Simulation summary

HSE06-D3(BJ) on r2SCAN+rVV10 geometries run on bilayer of MoSiGeN4 (N-Si-N-Mo-N-Ge-N from the bottom) on WSi2N4 in AbBcBbA CbBaBbC stacking, site letters run upward, cations lowercase and anions uppercase, layers constrained to equal in-plane lattice constants (remark: not checked against measurements; sensitive to the layer spacing, which this method didn't relax) finished: energy relative to AbBcBbA BaAcAaB stacking = 65.91 meV per unit cell